We ran r2SCAN with a full core hole on an O atom (neighbours Ga at 1.87 Å (which has 4 O), Ga at 2.02 Å (5 O), In at 2.27 Å (6 O), In at 2.45 Å (6 O)) in InGaZnO4 in the amorphous phase (melt-quench model no. 4, without defects, 1 eV smearing, energy calibration from the experimental ZnO peak position) (remark: such values missed their lab check; a learned potential made the glass) and found that its onset of the O K-edge absorption (where the cross-section reaches 0.25 Mb) is 532.29 eV, its centroid of the O K-edge absorption (over 528 to 548 eV) is 538.54 eV, its peak energy of the O K-edge absorption (1st of 2 peaks) is 534.6 eV and its peak energy of the O K-edge absorption (2nd of 2 peaks) is 537.7 eV.